formula & symmetry & functional & remark & m$_e$* [m_0] \\
\hline
orthorhombic KScHf$_2$O$_6$ & Amm2 & PBEsol & doubtful & 1.86 \\